When diamond-cubic Ge (space group Fd-3m) is calculated with DFT (LDA) (remark: doubtful: it includes the strain energy of another functional's geometry), the structural energy difference relative to the P43212 form is -108.1 meV per atom.